First-principles data

Calculations on an IrNi$_{2}$Sb$_{6}$(10-11) slab (space group P-31m, #162) (11.3 Å thick film) with HISS (remark: doubtful: it includes the strain energy of another functional's geometry) yield a surface formation energy of 1.0 J m-2.

Calculations on a MoGe$_{2}$O$_{6}$(001) slab (space group C2/c, #15) (7.9 Å thick film) with HSEsol (remark: doubtful: the run may have ended in a false, metastable or unconverged electronic or spin state) yield a calculated energy gap of 0.0 eV.